First-principles data

H3PO4 attack on a Ga(OH)2(H2O)-NHGa(OH)2(H2O) cluster representing GaN with Ga–N bond rupture in aqueous medium, 3 additional explicit water molecules, 1 M etchant, pathway in which the metal first binds the incoming group | PBE0-D3(BJ)/SMD//B3LYP-D4 (remark: this method missed its lab check; no saddle was found, so a constrained structure stands in for it; includes the metal's uptake of water; the metal may hold too few waters; forms with a further bridge, which can be much lower, were left out) | ΔG‡(TS1) vs. separated reactants (Ga–O formation, 25 °C) -19.2 kJ mol⁻¹